First-principles data

Formula, Symmetry, Case, Functional, Remark, Result
isolated neutral He–Re diatomic system, -, "lowest electronic state found, classical scattering by the repulsive part of the potential, by centre-of-mass energy", scalar-relativistic PBE0, not checked against measurements, elastic momentum-transfer cross section Q_m at 100 eV 1.72 Å²; elastic momentum-transfer cross section Q_m at 300 eV 0.907 Å²; elastic momentum-transfer cross section Q_m at 1000 eV 0.392 Å²; elastic momentum-transfer cross section Q_m at 3000 eV 0.157 Å²
fluorine-passivated α-Al2O3(0001) with 15.3 fluorine atoms per nm², -, "ligand transfer F* + AlCl(CH3)2 → Cl* + AlF(CH3)2, which hands Cl to a top Al atom (originally bonded to 3 O and 3 F; already with 1 Cl in place of as many F), 1.37 nm² cell", RPBE//r2SCAN+rVV10, r2SCAN+rVV10 missed its lab check on barriers; a lower path may exist; a surface atom is also pulled from its site; the product has a lower form, overall barrier including desorption (largest rise from any state to a later one) 2.05 eV
clean Mo(110), -, "bis(ethylbenzene)molybdenum adsorbed on a full inhibitor layer of aniline (bound by aniline → C6H6N* + ½ H2; 2.6 per nm²), 1.54 nm² cell, gas at 10 Pa", transition-state theory on optB88-vdW//r2SCAN+rVV10, not checked against measurements; a structure isn't fully relaxed; with estimated vibrations, "log10(equilibrium coverage) of the molecularly adsorbed species at 250 °C, as a fraction of sites and with reactions neglected -4.9"
NH2 adsorbed on bare AlN(10-10), -, "coverage 1.08 per nm², intact", ωB97M-V//r2SCAN+rVV10, not checked against measurements, "adsorption energy, negative when adsorption is favourable -2.65 eV"
monoclinic hafnium zirconate, Pc, "N interstitial (N_i), polar orthorhombic phase, Hf and Zr in alternate (001) planes, charge 0, spin 1/2, about C1 symmetry", HSE06, -, total hafnium spin population 0.01 electrons; total nitrogen spin population 0.70 electrons; total oxygen spin population 0.30 electrons; total zirconium spin population 0.00 electrons
zinc blende aluminium antimonide, -, Te incorporated on the Sb sublattice (TeSb), HSE06, a charge may not be stable; a further charge may be stable; this method missed its lab check, highest stable charge state 1 e; lower limit of the stable charge states -1 e
"H2O adsorbed on Ru(0001), with a full layer of H in fcc hollows", -, "coverage 0.99 per nm², intact", r2SCAN+rVV10, -, "Q_Bader(adsorbate), net 0.01 e; Φ(with adsorbate) − Φ(without adsorbate) -0.09 eV"
amorphous phase of In-Ga-Zn-O with 1:2:1 cation stoichiometry, -, "O atom (neighbours Ga at 1.83 Å (which has 4 O), Ga at 1.85 Å (4 O), Zn at 1.99 Å (4 O); 3.11 Å from the defect) at an O vacancy (charge +2; the missing O was bonded to 3 Ga; nearest metals Ga at 2.5 Å, Ga at 2.6 Å, Ga at 2.8 Å, Zn at 3.5 Å and Ga at 3.6 Å)", HSE06 on r2SCAN geometries, such values missed their lab check; a learned potential made the glass; includes a lasting rearrangement of the glass, ¹⁷O quadrupole coupling constant (C_Q) 5.53 MHz; EFG asymmetry parameter η 0.34
F at the asymmetric 61.9° grain boundary (1 -5 5)/(-7 -1 1) (Σ17) in fluorite CoSi2, -, "lowest arrangement found, 3.96 solute atoms per nm²", r2SCAN + Landauer transport, this method missed its lab check on pure metals' clean boundaries; the solute changed the boundary's structure; a lower structure may exist; may not be converged, change in specific resistance relative to the clean grain boundary 0.45 fΩ m²; resistance–area product (RA) 3.42 fΩ m²; mean electron reflectance with the (1 -5 5) grain as the incident side 73.3 %; mean electron reflectance with the (-7 -1 1) grain as the incident side 73.0 %; Landauer conductance per unit area 0.2138 ×10¹⁵ S/m²
interstitial H in amorphous InGaZnO4 of low density (4.75 g/cm³), -, -, HISS, a learned potential made the glass; only 16 of 32 sites gave a value; leaves out levels buried in the valence band, "standard deviation among sites of the filled Kohn-Sham level of hydrogen, charge state -1 0.15 eV"
the gas-phase reaction Mo(N(CH3)2)4 → MoH(N(CH3)2)3 + CH3NCH2, -, -, ωB97M(2)//PBE0-D3(BJ), the same calculation in ωB97M-V missed its lab check on main-group barriers; the saddle lies below the separated products; the products need a change of spin, ΔH‡ at 298 K for one step 115.4 kJ/mol
gas-phase dissociative electron attachment e⁻ + GaCl3(OMe2) → GaCl2(OMe2)⁻ (as loosely held pieces) + Cl, -, -, ωB97M-V//ωB97X-D3(BJ), not checked against measurements, thermodynamic threshold energy at 0 K 1.77 eV